Computed values

* the reaction Ir(CH2CHCH2)2(CH2CHCH)* → Ir(CH2CHCH2)2* + CH2CHCH* on Al/Ir-terminated IrAl(110): optB88-vdW//rev-vdW-DF2 (remark: this method puts whole depositions too far uphill; a bond is so stretched that an adsorbate may be little more than its pieces) energy of reaction with all species adsorbed separately 0.08 eV
* reaction MoCp(CO)2(NO)* + O* → Mo(CO)2(NO)* + cyclo[CH(O)CHCHCHCH]* on Mo(321): RPBE//rev-vdW-DF2 (remark: this method puts whole depositions too far uphill) energy of reaction with all species adsorbed separately 1.22 eV
* bare Ru(0001), reaction SiMe2Cl2 → C2H5Cl2Si* + H* (by C-H scission; SiMe2Cl2 = dichlorodimethylsilane), 1.01 nm² cell: rev-vdW-DF2//r2SCAN+rVV10 (remark: not checked against measurements) ΔE<sub>rxn</sub> (separated reactants → adsorbed products, surface annealed) -1.12 eV
* elementary step CH<sub>2</sub>CHC* + * → CHCHC* + H* on Al<sub>3</sub>Ta(110) with Al termination: RPBE//rev-vdW-DF2 (remark: not checked against measurements) energy of reaction with all species adsorbed separately 0.29 eV
* the reaction CF3C(O)2CHC(O)O* → CF3C(O)2CHCO* + O* on Cu(111): r2SCAN+rVV10//rev-vdW-DF2 (remark: not checked against measurements) energy of reaction with all species adsorbed separately 0.52 eV
* reaction Mo(N(CH3)2)3(NH)* + H* → Mo(N(CH3)2)2(NH)* + HN(CH3)2* on Mo/N-terminated β-Mo2N(001): optB88-vdW//rev-vdW-DF2 (remark: this method puts whole depositions too far uphill) energy of reaction with all species adsorbed separately 0.14 eV
* surface reaction between AlH3Cl* and IrCl2* giving AlH2Cl* and IrHCl2* on iridium (111): r2SCAN+rVV10//rev-vdW-DF2 (remark: this method puts whole depositions too far uphill; a bond is so stretched that an adsorbate may be little more than its pieces) energy of reaction with all species adsorbed separately -0.08 eV
* elementary step SiBrI<sub>2</sub>* + * → SiBrI* + I* on Mo<sub>3</sub>Si(110) with Si termination: rev-vdW-DF2 (remark: not checked against measurements) energy of reaction with all species adsorbed separately 0.07 eV
* a-HfO<sub>2</sub> with a surface OH coverage of 6.7 per nm², reaction [C4H10O3P]H* + Hf(MeCp)2Me(OMe) → [C4H10O3P]Hf(MeCp)2(OMe)* + CH4 (Hf(MeCp)2Me(OMe) = methoxo(methyl)bis(methylcyclopentadienyl)hafnium) at a full inhibitor layer of butylphosphonic acid (bound by BuPO3H2 + OH* → PC4H10O3* + H2O; 3.3 per nm²), in-plane cell area 1.19 nm²: ωB97M-V//r2SCAN+rVV10 (remark: not checked against measurements; one patch of a glass that a learned potential made; other bonds change too) ΔE<sub>r</sub> for forming the adsorbed products from the non-interacting reactants -1.42 eV, energy of the separated products relative to the separated reactants -2.27 eV
* bare C54 TiSi<sub>2</sub>(001) surface, reaction [C2H3O2]* + Ru(tmm)(CO)3 → [C2H3O2]Ru(tmm)(CO)2* + CO (Ru(tmm)(CO)3 = tricarbonyl(trimethylenemethane)ruthenium) at a full inhibitor layer of acetic acid (bound by AcOH → C2H3O2* + H*; 3.2 per nm²), less one molecule per cell,, in-plane cell area 1.57 nm²: r2SCAN+rVV10 (remark: not checked against measurements; the slab has a lower form) ΔE<sub>r</sub> for forming the adsorbed products from the non-interacting reactants 0.41 eV, energy of the separated products relative to the separated reactants 0.39 eV
* Al(CH<sub>3</sub>)<sub>2</sub>Cl* + Ti(CH<sub>3</sub>)Cl<sub>3</sub>* -> Al(CH<sub>3</sub>)<sub>2</sub>Cl<sub>2</sub>* + Ti(CH<sub>3</sub>)Cl<sub>2</sub>* on γ-TiAl(110) with Al termination: rev-vdW-DF2 (remark: this method puts whole depositions too far uphill) energy of reaction with all species adsorbed separately 0.50 eV
* Si(100) 2×1 with both atoms of every dimer bearing one Cl, etch step (*Si)SiCl3 + Cl2(g) → *SiCl + SiCl4(g) (Cl2 breaking the last Si-Si back bond; once the site has reacted with 2 Cl2), 1.18 nm² slab cell: RPBE//r2SCAN+rVV10 (remark: not checked against measurements; includes the strain of a crowded layer) net reaction energy including product desorption, relative to the separated reactants -5.25 eV
* SiOₓ (amorphous, x = 1.5, cell formula Si<sub>44</sub>O<sub>66</sub>), reaction Si-O + HF → Si-F + H-O of one molecule with one Si-O bond, average of 3 typical bonds: PBE0-D3(BJ) on r2SCAN+rVV10 geometries (remark: the same calculation in r2SCAN+rVV10 missed its lab check on reaction energies; the glass is a bond-switching model) reaction energy relative to the gas-phase molecule and the pristine glass (negative = exothermic) 0.41 eV
* a-As<sub>2</sub>Se<sub>3</sub>, reaction As-As + H2O → As-OH + H-As of one molecule with one As-As bond, lowest of all such bonds tested: r2SCAN on r2SCAN+rVV10 geometries (remark: the same calculation in r2SCAN+rVV10 missed its lab check on reaction energies; a learned potential made the glass) reaction energy relative to the gas-phase molecule and the pristine glass (negative = exothermic) 0.48 eV
* the reaction ZnCl* → Zn* + Cl* on Ni(111): rev-vdW-DF2 (remark: this method puts whole depositions too far uphill) energy of reaction with all species adsorbed separately -0.23 eV
* surface decomposition of SiCl<sub>2</sub>I<sub>2</sub>* to SiCl<sub>2</sub>I* + I* on the Si termination of tetragonal-phase MoSi<sub>2</sub>(112): optB88-vdW//rev-vdW-DF2 (remark: not checked against measurements; an adsorbate has partly split) energy of reaction with all species adsorbed separately -1.31 eV
* disordered RuO<sub>2</sub> on Ru(0001) with an OH density of 3.8 nm⁻² (ruthenium native-oxide model), reaction pyridine → C5H4N* + H* (by C-H scission), in-plane cell area 1.57 nm²: RPBE//r2SCAN+rVV10 (remark: not checked against measurements; its electronic state is in doubt; one patch of a glass that a learned potential made) ΔE<sub>r</sub> for forming the adsorbed products from the non-interacting reactants 1.26 eV
* loss of one ligand from Al(N(CH<sub>3</sub>)<sub>2</sub>)3* to form Al(N(CH<sub>3</sub>)<sub>2</sub>)2* and N(CH<sub>3</sub>)<sub>2</sub>* on aluminum/rhodium-terminated RhAl(110): rev-vdW-DF2 (remark: this method puts whole depositions too far uphill) energy of reaction with all species adsorbed separately -0.05 eV
* hydroxylated monoclinic ZrO<sub>2</sub>(-111) with 4.5 bridging OH nm⁻², reaction [C4H10O3P]H* + MoO2Cl2 → [C4H10O3P]MoOCl2(OH)* at a full inhibitor layer of butylphosphonic acid (bound by BuPO3H2 + OH* → PC4H10O3* + H2O; 4.5 per nm²), less one molecule per cell,, in-plane cell area 1.33 nm²: HSE06-D3(BJ)//r2SCAN+rVV10 (remark: not checked against measurements; a chelated product may be lower; the reference layer relaxed to a lower form) ΔE<sub>r</sub> for forming the adsorbed products from the non-interacting reactants -0.21 eV
* RuCl4* + AlCl2* -> AlCl3* + RuCl3* on Al-terminated RuAl (100): optB88-vdW//rev-vdW-DF2 (remark: this method puts whole depositions too far uphill; a bond is so stretched that an adsorbate may be little more than its pieces) energy of reaction with all species adsorbed separately -0.75 eV
* the reaction Al(CH3CH(CH2)CH3)3Cl* + TiCpCl2* → Al(CH3CH(CH2)CH3)2Cl* + Ti(CH3CH(CH2)CH3)CpCl2* on Al-terminated Al3Ti(110): rev-vdW-DF2 (remark: this method puts whole depositions too far uphill) energy of reaction with all species adsorbed separately 0.43 eV
* SiH<sub>2</sub>SiH<sub>2</sub>* dissociation to 2 SiH<sub>2</sub>* on the Si termination of Mo<sub>5</sub>Si<sub>3</sub>(110): optB88-vdW//rev-vdW-DF2 (remark: not checked against measurements) energy of reaction with all species adsorbed separately -0.13 eV
* (0001) surface of β-Si<sub>3</sub>N<sub>4</sub> with 6.0 OH and 6.0 NH groups per square nanometre, reaction OH* + BuSH → SBu* + H2O (BuSH = butanethiol), in-plane cell area 1.50 nm²: ωB97M-V//r2SCAN+rVV10 with a CCSD(T) cluster correction (remark: not checked against measurements; the slab has a lower form) ΔE<sub>r</sub> for forming the adsorbed products from the non-interacting reactants 0.32 eV, energy of the separated products relative to the separated reactants 0.74 eV, ΔE<sub>des</sub> (gaseous product) 0.42 eV
* reaction Al(Me-amd)* → Al* + Me-amd* on Rh(111), Me-amd: N,N'-dimethylacetamidinate: RPBE//rev-vdW-DF2 (remark: this method puts whole depositions too far uphill) energy of reaction with all species adsorbed separately 1.34 eV